Computed values

a Ga vacancy near the interface of SiO2 on GaN(1-100), 6.2 Å into the GaN from interface 2, at a site bonded to 4 N / TASK (remark: one site in one model; the defect moves or rebonds away from this site; the same calculation in HSE06 missed its lab check) / Fermi level position above the GaN VBM where the stable charge state changes between +3 and +2: 0.16 eV
C on N's site near the interface of Si3N4 on the polar faces of GaN, 1.4 Å into the GaN from interface 1, the Ga face, (0001), of GaN against Si3N4 / HISS (remark: one site in one model; the same calculation in HSE06 missed its lab check) / Fermi level position above the GaN VBM where the stable charge state changes between +1 and 0: 0.62 eV / Fermi level position above the GaN VBM where the stable charge state changes between 0 and -1: 1.39 eV
V_Ga near the Al$_2$SiO$_5$/(0001)-oriented GaN interface, 6.1 Å into the GaN from interface 1 (Ga-face (0001) GaN against Al$_2$SiO$_5$), site bonded to 4 N / HISS (remark: one site in one model; a metastable level in HSE06; the defect moves or rebonds away from this site; not converged with the cell's size; the same calculation in HSE06 missed its lab check) / Fermi level position above the GaN VBM where the stable charge state changes between +3 and 0: 1.45 eV
an Al vacancy near the interface of pseudomorphic Al0.5Ga0.5N on GaN(0001), 6.0 Å into the Al0.5Ga0.5N from interface 2, the N face, (000-1), of GaN against Al0.5Ga0.5N, at a site bonded to 4 N / HSE06 (remark: one site in one model; this method missed its lab check) / Fermi level position above the GaN VBM where the stable charge state changes between 0 and -1: 1.20 eV / thermodynamic transition level (0/-1), energy below the conduction band edge of GaN: 2.01 eV / Fermi level position above the Al$_{0.5}$Ga$_{0.5}$N VBM where the stable charge state changes between 0 and -1: 1.67 eV / thermodynamic transition level (0/-1), energy below the conduction band edge of Al$_{0.5}$Ga$_{0.5}$N: 2.48 eV / Fermi level position above the GaN VBM where the stable charge state changes between -1 and -2: 1.63 eV / thermodynamic transition level (-1/-2), energy below the conduction band edge of GaN: 1.58 eV
F_N near the Al$_2$O$_3$/GaN(0001) interface, 4.7 Å into the GaN from its (0001) gallium-face interface with Al$_2$O$_3$ (interface 1) / TASK (remark: one site in one model; the same calculation in HSE06 missed its lab check) / Fermi level position above the GaN VBM where the stable charge state changes between +2 and 0: 2.34 eV
Al vacancy near the heterointerface of Al$_{0.25}$Ga$_{0.75}$N grown pseudomorphically on GaN(0001), 6.1 Å into the Al$_{0.25}$Ga$_{0.75}$N from interface 2, the N-face (000$\bar{1}$) of GaN against Al$_{0.25}$Ga$_{0.75}$N, site bonded to 4 N / HISS (remark: one site in one model; a metastable level in HSE06; the defect moves or rebonds away from this site; a broken-symmetry spin state; the same calculation in HSE06 missed its lab check) / Fermi level position above the GaN VBM where the stable charge state changes between +2 and +1: 0.37 eV
missing N atom near the interface of a HfO$_2$ film on GaN(0001), 6.2 Å into the GaN from interface 2 (N-face (000$\bar{1}$) GaN against HfO$_2$), site bonded to 4 Ga / HSE06 (remark: one site in one model; this method missed its lab check) / Fermi level position above the GaN VBM where the stable charge state changes between +3 and +1: 0.58 eV / thermodynamic transition level (+3/+1), energy below the conduction band edge of GaN: 2.63 eV / defect level (+3/+1) above E$_V$ of a-HfO$_2$: 1.20 eV / conduction band minimum of amorphous HfO$_2$ minus the (+3/+1) charge transition level: 4.36 eV / Fermi level position above the GaN VBM where the stable charge state changes between +1 and 0: 3.09 eV / thermodynamic transition level (+1/0), energy below the conduction band edge of GaN: 0.12 eV